Simulation summary

compound, system, method, remark, minimum La–F distance [Å], mean bond-vector change far from the dopant atoms [Å]
"m-Hf0.5Zr0.5O2 (-111) slab in vacuum (P21/c, 6 cation layers)", "Hf and Zr in alternate planes, bare, doped with 1 La for Hf and 1 F for O per 44 Å² cell, dopants in the outermost cation layer", r²SCAN+rVV10, not checked against measurements, 3.58, 0.00